Simulation summary

* TaCo (space group #194): r2SCAN closest Co–Co contact distance 2.33 Å, Ta–Co nearest-neighbor distance 2.47 Å
* RaSrZrSnO6 (space group #216): r2SCAN band gap Eg neglecting spin-orbit coupling (r2SCAN) 4.84 eV
* ScPd3Ga2 (space group #194): r2SCAN number of electrons in occupied 3d states per Sc atom 1.6, EF-referenced center of mass of the occupied Sc 3d partial DOS -2.55 eV, number of electrons in occupied 4d states per Pd atom 9.3, EF-referenced center of mass of the occupied Pd 4d partial DOS -3.71 eV, number of electrons in occupied 4s states per Ga atom 1.2, EF-referenced center of mass of the occupied Ga 4s partial DOS -6.98 eV
* chalcopyrite zinc germanium arsenide (space group #122): r2SCAN occupied As 4s band center relative to the valence band maximum -11.11 eV, number of electrons in occupied 4p states per As atom 3.9, occupied As 4p band center relative to the valence band maximum -3.13 eV
* Cs2RbCo(CN)6 (space group P21/c): r2SCAN number of electrons in occupied 2p states per C atom 2.5, occupied C 2p band center relative to the valence band maximum -2.66 eV, number of electrons in occupied 2p states per N atom 3.7, occupied N 2p band center relative to the valence band maximum -1.85 eV
* CsKPbO3 (space group #63): r2SCAN size of the K NMR quadrupolar coupling CQ 2.50 MHz, highest nuclear quadrupole resonance frequency of potassium 1.32 MHz, main component Vzz of the EFG tensor at Pb -14.5 ×10²¹ V/m², asymmetry parameter η of the Pb EFG tensor 0.99
* RbIF2 (space group #166): HSE06 calculated bandgap energy 3.49 eV
* Ba4Si23 (space group Pm-3n): r2SCAN formation energy from the elements -0.13 eV per atom
* IrSbAs (space group #14): r2SCAN elastic constant C46 -27.8 GPa
* Ra2NiSb2 (space group #12): r2SCAN+rVV10 L* (CIELAB colour) 66, CIE a* 3, colour coordinate b* 5, CIELAB chroma 6
* NbFeAl2 (space group #123): r2SCAN real part of the dielectric function at 633 nm 3.5, absorptive part ε2 of the complex permittivity for 633 nm light 20
* barium zinc oxysulfide (space group #63): r2SCAN energy offset between the first and second valence bands 0.27 eV
* Tl3Bi2ScSe6 (space group #12): r2SCAN+rVV10 number of electrons in occupied 3d states per Sc atom 1.6, number of electrons in occupied 4p states per Se atom 4.6, occupied Se 4p band center relative to the valence band maximum -2.55 eV
* Li4MnIrO6 (space group #5): r2SCAN+U Néel transition temperature 52 K, T_ord (mean field) 107 K, TCW -6.0 K, magnon bandwidth W 61 meV, largest spin-wave velocity 5.4 km s⁻¹, magnon velocity (minimum) 2.3 km s⁻¹
* LiAgCeBr6 (space group P-31c): r2SCAN+rVV10 shifted to the HSE06 gap RI at 589 nm (polarization ⊥ c) 2.68, nc(589 nm) 2.76
* Ba2IrAuGe (space group #129): r2SCAN real part of the dielectric function at 633 nm 0.26, absorptive part ε2 of the complex permittivity for 633 nm light 11
* defect pyrochlore PbTcO3: r2SCAN L* (CIELAB colour) 51, CIE a* 5, colour coordinate b* -13, CIELAB chroma 14
* BaPtIn3 (space group #129): r2SCAN L* (CIELAB colour) 82, CIE a* -3, colour coordinate b* 9, CIELAB chroma 10
* Ba3Ga5 (space group #63): r2SCAN volume 29.1 Å^3/atom
* SrSnAs (space group #129): r2SCAN+rVV10 number of electrons in occupied 5s states per Sn atom 1.6, EF-referenced center of mass of the occupied Sn 5s partial DOS -7.16 eV, number of electrons in occupied 5p states per Sn atom 2.5, number of electrons in occupied 4s states per As atom 1.7, EF-referenced center of mass of the occupied As 4s partial DOS -10.30 eV, number of electrons in occupied 4p states per As atom 4.4
* NaPH2 (space group C2/c): r2SCAN main component Vzz of the EFG tensor at Na -0.61 ×10²¹ V/m², asymmetry parameter η of the Na EFG tensor 1, size of the Na NMR quadrupolar coupling CQ 1.52 MHz, highest nuclear quadrupole resonance frequency of sodium 0.880 MHz, main component Vzz of the EFG tensor at P -11.5 ×10²¹ V/m², asymmetry parameter η of the P EFG tensor 0.82
* SrCu3 (space group Pmmn): r2SCAN mean Bader charge on strontium atoms 1.34 e, mean Bader charge on copper atoms -0.45 e
* TiPt2Au (space group #59): r2SCAN number of electrons in occupied 3d states per Ti atom 2.8, EF-referenced center of mass of the occupied Ti 3d partial DOS -2.54 eV, number of electrons in occupied 5d states per Pt atom 9.0, EF-referenced center of mass of the occupied Pt 5d partial DOS -3.46 eV, number of electrons in occupied 5d states per Au atom 9.6, EF-referenced center of mass of the occupied Au 5d partial DOS -5.10 eV
* Zr2TiNi2 (space group Immm): r2SCAN Zr 4d partial density of states at the Fermi level per eV per Zr atom 1.43, Ti 3d partial density of states at the Fermi level per eV per Ti atom 1.14, Ni 3d partial density of states at the Fermi level per eV per Ni atom 0.50
* Na2BeSiSe4 (space group #82): r2SCAN effective mass of electrons in the (001) plane 0.58 m_e, me* along c 0.49 m_e
* NiSn2F6 (space group #15): r2SCAN+U pressure derivative of the band gap -81.2 meV/GPa, calculated ∂Eg/∂(ln V) 2.60 eV, calculated logarithmic volume derivative of the minimum direct bandgap 2.83 eV, d ln μ/d ln V of the magnetic moment μ 0.00, bulk modulus (K) 32.1 GPa
* Cu2NiSnO4 (space group P2/m): r2SCAN+U calculated bandgap energy 0.94 eV
* Pt2Si3 (space group #194): r2SCAN ε2^inter(3 eV) 12, ε2^inter(5 eV) 7.3
* LaZn2Sb2 (space group P-3m1): r2SCAN+rVV10 L* (CIELAB colour) 73, CIE a* -2, colour coordinate b* 1, CIELAB chroma 2
* Hf6NbRh5 (space group #71): r2SCAN resistivity × MFP, worst axis 17.6 ×10⁻¹⁶ Ω m²
* K2Mg3O4 (space group #15): r2SCAN shifted to the HSE06 gap long-wavelength refractive index 1.63, ε_inf 2.66, real refractive index (589 nm) 1.66, long-wavelength birefringence 0.006, optical anisotropy Δn (589 nm) 0.006, Abbe value 38
* CuIn (space group #191): r2SCAN resistivity × MFP, worst axis 12.3 ×10⁻¹⁶ Ω m²